{"compound": "Cs2NiAs2", "space_group": "Cmcm", "method": "r2SCAN+rVV10", "formation energy from the elements [eV per atom]": -0.35}
{"compound": "Mo3Re", "space_group": "Pmm2", "method": "DFT (r2SCAN)", "formation energy from the elements [eV per atom]": 0.05}